{"compound": "InTaAs2Cl2", "space_group": "Pm, #6", "system": "+0.8% isotropic strain within the (001) plane", "method": "PBE+D3(BJ)", "cell parameter a [angstrom]": 6.046, "b lattice parameter [angstrom]": 3.646, "lattice parameter c [angstrom]": 7.085, "mass density [g cm⁻³]": 5.507, "avg. NN distance r_NN [angstrom]": 2.549, "shortest As–X distance (X in the first shell) [angstrom]": 2.469}
{"compound": "hafnium zirconium titanium oxide (HfZrTi2O8)", "space_group": "Pm, #6", "system": "+0.8% isotropic strain within the (001) plane", "method": "PBE", "calculated band gap [eV]": 3.2}
{"compound": "lanthanum scandium aluminum oxide (La2ScAlO6)", "space_group": "R-3, #148", "method": "PBEsol", "remark": "doubtful", "hole effective mass m_h* harmonically averaged over directions [m_0]": 0.996}
{"compound": "B4N3P", "space_group": "Imm2, #44", "method": "PET-OMat-S+D3(BJ) (machine-learned potential)", "atomic volume [Å³/atom]": 11}
{"compound": "hafnium zirconium vanadium nitride (HfZrVN3)", "space_group": "P-3m1, #164", "system": "0% unlike-species pairs, P-3m1 ordering", "method": "MS2", "remark": "doubtful: it includes the strain energy of another functional's geometry", "E − E(P3m1 ordering) [meV/atom]": 3.322}
{"compound": "hafnium zirconium oxide (HfZrO4)", "space_group": "Pban, #50", "method": "PBEsol", "min. optical phonon freq. at Γ (imag. as negative) [cm^-1]": 94.32, "mean electronic dielectric constant ε_∞": 5.368, "polarization-averaged long-wavelength refractive index": 2.317}
{"compound": "cadmium zinc telluride (Cd2ZnTe3)", "space_group": "Imm2, #44", "system": "uniaxial strain ∥ [001]: +0.75%", "method": "MACE-MPA-0 (machine-learned potential)", "E_strain [meV/atom]": 0.140, "uniaxial stress (tension positive) [GPa]": 0.177}
{"compound": "GaPbTe", "space_group": "R-3m", "system": "-1.5% biaxial strain in the (0001) plane, other dimensions held", "method": "rev-vdW-DF2", "avg. NN distance r_NN [angstrom]": 2.723, "shortest Ga–X distance (X in the first shell) [angstrom]": 2.656, "longest Ga bond length in the first coordination shell [angstrom]": 2.856}
{"compound": "Na2TeCl3Br3", "space_group": "R3m, #160", "method": "PBE", "atomic volume [Å³/atom]": 33}
{"compound": "cesium iron gallium sulfide (Cs2FeGaS4)", "space_group": "C2, #5", "system": "-1.5% isotropic strain within the (001) plane", "method": "LDA", "magnetization M [μB/atom]": 0.0}
{"compound": "zirconium niobium carbide (ZrNbC2)", "space_group": "R-3m, #166", "method": "PBEsol", "average DOS within approximately ±0.2 eV of the Fermi level [states/eV per atom]": 0.316, "Fermi velocity averaged over the Fermi surface [10⁵ m/s]": 6.309}
{"compound": "MnPS3", "space_group": "C2/m, #12", "system": "uniaxial strain ∥ [010]: +0.75%", "method": "rev-vdW-DF2", "remark": "doubtful", "hole effective mass m_h* harmonically averaged over directions [m_0]": 1.065}
{"compound": "sodium iron oxide (Na2FeO4)", "space_group": "Cmcm, #63", "system": "-2.4% isotropic strain within the (001) plane", "method": "PBEsol", "magnetization M [μB/atom]": 0.3}
{"compound": "CoHgAsBr", "space_group": "P3m1, #156", "method": "SevenNet-l3i5 (machine-learned potential)", "atomic volume [Å³/atom]": 24}
{"compound": "NaCl-type LaAs", "system": "-1.2% isotropic strain within the (001) plane", "method": "PBE", "remark": "doubtful", "average DOS within approximately ±0.2 eV of the Fermi level [states/eV per atom]": 0.098}
{"compound": "Ti4Sn2CN", "space_group": "P-3m1, #164", "method": "PBEsol", "formation enthalpy [eV/atom]": -1.0}